First-principles data

Gd2Ir11B7 (Pm) | r2SCAN meta-GGA | total magnetic moment per atom 0.7 μ_B/atom
CrIn2Br4 (Cmce, No. 64) | r2SCAN+rVV10 | theoretical direct band gap 0.45 eV
LiN3 (R-3m, No. 166) | HSE06 under pressure (with r2SCAN's cells and pressures) | HSE06 volume deformation potential of the minimum direct band gap 1.97 eV
ZnTl3Cl5 (Fm-3m, No. 225) | r2SCAN+rVV10 | total magnetic moment per atom 0.0 μ_B/atom
V2NaRbO6 (P-1, No. 2) | r2SCAN meta-GGA | compression modulus 26 GPa
ZrOsSb (F-43m) | DFT (PBE) | total magnetic moment per atom 0.0 μ_B/atom
RhCo2Se4 (Imma, No. 74) | r2SCAN+rVV10 | formation energy -0.4 eV/atom
CuGd2O4 (Cmce, No. 64) | r2SCAN meta-GGA | total magnetic moment per atom 0.0 μ_B/atom